Simulation summary

4H-SiC, diffusion of the Ga$_{Si}$-Vac$_{Si}$ complex, -1 charge state, unpaired electrons: 2 / RPA+ on r2SCAN's orbitals (remark: r2SCAN's gap at that k-point is only 0.42 eV in one structure, and the RPA is unsure at small gaps; The program warned of lost_moment; this method missed its lab check) / ΔE$_m$ for migration in the (0 0 1) plane 5.46 eV